DFT results

Cs2MnBr6 in Fm-3m by GGA-PBEsol => volume 32.5 Å³ per atom
PbRu2ZrO6 in R3 by vdW-DF2 => density of states within about 0.4 eV of the Fermi level 0.575 states/eV per atom, spin polarisation near the Fermi level -43.55 %, largest spin moment on one atom 0.744 μB
Ti5Al2N3 in R-3m, neutral antisite aluminum on the nitrogen sublattice (site 1 of 2), 40-atom simulation cell, with respect to the elemental phases by r²SCAN => formation energy 9.02 eV
In3GaAl2N6 in R3, Si substituting for Ga, 1 in 4 by HSE06 => substitution energy 0.09 eV
Pd3Pt3Ge8 in P2/m by GGA-PBEsol => density 10.19 g/cm³, mean distance to the nearest neighbour 2.535 Å, lattice constant a 6.830 Å, lattice constant b 3.966 Å, lattice constant c 9.227 Å, β of the conventional cell 104.3 °
NbVN2 in Imm2, (100) surface, d_slab = 5.7 Å by r²SCAN (remark: doubtful) => ionization energy 3.99 eV
HfSbTe4 in C2/m by r2SCAN+rVV10 (remark: doubtful: it includes the strain energy of another functional's geometry) => formation energy -0.49 eV per atom
Ca4AlSn3 in C2/c, zirconium substituting for calcium, 1/16 substitution by GGA-PBEsol => density of states within about 0.4 eV of the Fermi level 0.396 states/eV per atom
Ag2ZnSiO4 in Pc, arsenic substituting for zinc, 1/4 substitution by PET-OMat-S+D3(BJ) (machine-learned potential) => substitution energy 2.26 eV
Ti7CuAl6 in P2/m, neutral oxygen interstitial, 28-atom simulation cell, with respect to the elemental phases by OFR2 (remark: doubtful: it includes the strain energy of another functional's geometry) => formation energy -3.63 eV
In2NAs in Pmc21, (110) surface, 13.5 Å film by r²SCAN => mean distance to the nearest neighbour 2.254 Å, distance between the film's outermost nuclei 12.36 Å, shortest distance between two atoms 2.034 Å
Sc5Fe in C2/m by MACE-MPA-0 (machine-learned potential) => formation energy -0.02 eV per atom
Ni2Ga2Al, thin film exposing the (11-20) face, ~8 Å thick, indexed on the ordered crystal's axes, outermost Al replaced by Si by GGA-PBEsol => mean distance to the nearest neighbour 2.365 Å, height between the outermost atoms 6.075 Å, distance from a replaced site to the nearest atom of the rest of the film 2.329 Å
Y2Cu2Ga in C2/m, neutral antisite gallium on the yttrium sublattice, 35-atom simulation cell, with respect to the elemental phases by r²SCAN => formation energy 0.46 eV
skippenite (Bi2Se2Te) in R-3m, S substituting for Se, 1 in 14 by PBEsol+D3(BJ) (remark: doubtful: it includes the strain energy of another functional's geometry) => substitution energy -0.14 eV
CaZrV2O8 in I-4m2, (100) surface, d_slab = 3.5 Å by r2SCAN+D3(BJ)-ATM => electron affinity 4.27 eV
Zr4TiNbN6 in P3m1, neutral nitrogen-site vacancy (site 5 of 6), 48-atom simulation cell, with respect to the elemental phases by HSE06 (remark: doubtful: it includes the strain energy of another functional's geometry) => formation energy 2.19 eV
V5Mo4 in I4/mmm by MACE-MPA-0 (machine-learned potential) => shear modulus (Hill average) 66.10 GPa, Young's modulus (Hill average) 182.0 GPa, elastic constant C11 412.1 GPa, elastic constant C12 164.9 GPa, elastic constant C13 160.4 GPa, elastic constant C33 414.2 GPa
ZrSnS4, neutral zirconium-site vacancy in a sheet, 36-site supercell by HSE12s (remark: doubtful) => electron affinity 4.88 eV
chalcopyrite magnesium germanium phosphide, indium substituting for magnesium, 1/10 substitution by HSE06 (remark: doubtful: it includes the strain energy of another functional's geometry) => substitution energy 1.97 eV
NiCuAl3 in P3m1, neutral antisite copper on the nickel sublattice, 30-atom simulation cell, with respect to the elemental phases by SCAN+rVV10 (remark: doubtful: it includes the strain energy of another functional's geometry) => formation energy 1.17 eV
cubic double perovskite strontium aluminum tantalate, gold substituting for tantalum, 1/4 substitution by GGA-PBEsol => calculated gap between filled and empty levels 1.744 eV
LaPdCd in P31m, neutral cadmium-site vacancy, 27-atom simulation cell, with respect to the elemental phases by optPBE-vdW (remark: doubtful: it includes the strain energy of another functional's geometry) => formation energy 1.41 eV
Cs2Li2HfSe4 in C222, barium substituting for cesium, 1/8 substitution by r²SCAN => net spin moment of the cell 1 μB, largest spin moment on one atom 0.182 μB